Calculated properties

TASK run on H_i near the a-HfO2/a-InGa3Zn2O8 interface, within amorphous InGa3Zn2O8, 4.9 Å off interface 1, attached to 1 O in charge state q = +1, to 1 Ga and 1 Zn in charge state q = -1 (remark: one site in one model; one charge is only metastable; a charge may be bound only by the small cell; its depth differs with its charge; the same calculation in HSE06 missed its lab check) finished: transition level above valence band of amorphous InGa3Zn2O8 (+1/0) = 5.23 eV
HISS run on oxygen vacancy near the a-Al2O3/a-InGa3Zn2O8 interface, 0.8 Å into the a-InGa3Zn2O8 from interface 2 (remark: one site in one model; one charge is only metastable; the glass itself may hold the carrier; a lower structure may be missing; the same calculation in HSE06 missed its lab check) finished: transition level above valence band of amorphous InGa3Zn2O8 (+2/0) = 4.48 eV